1. Fe(NH3)3(OH)(H2O)⁺ (aq), trigonal bipyramidal, quintet: ωB97M-V/SMD//B3LYP-D4 with no outer waters lowest Wiberg bond order from Fe to ammonia 0.18, highest Wiberg bond order from Fe to ammonia 0.21, iron–hydroxo Wiberg bond order (WBO) 0.38, Fe–O(H2O) WBI 0.10